r²SCAN run on Sr2Pd4SnGe3 [P-4m2] finished: resistivity times mean free path along worst axis = 44.8 ×10⁻¹⁶ Ω m²
r2SCAN+rVV10 run on Bi2Sc4AsTe [No. 10] finished: resistivity times mean free path along worst axis = 26.2 ×10⁻¹⁶ Ω m²
r²SCAN run on Al3Ac2Si [No. 25] finished: resistivity times mean free path along worst axis = 33.7 ×10⁻¹⁶ Ω m²
r²SCAN run on Al5Ta4 [No. 139] finished: resistivity times mean free path along worst axis = 22.4 ×10⁻¹⁶ Ω m²
r²SCAN run on B31 rhodium germanide finished: resistivity times mean free path along worst axis = 31.1 ×10⁻¹⁶ Ω m²
r²SCAN run on Mg5Ca2P3N2 [No. 139] finished: resistivity times mean free path along worst axis = 70.5 ×10⁻¹⁶ Ω m²
r²SCAN run on Zr3MgO [No. 63] finished: resistivity times mean free path along worst axis = 51.6 ×10⁻¹⁶ Ω m²
r²SCAN run on Co4MgScB4 [No. 123] finished: resistivity times mean free path along worst axis = 14.0 ×10⁻¹⁶ Ω m²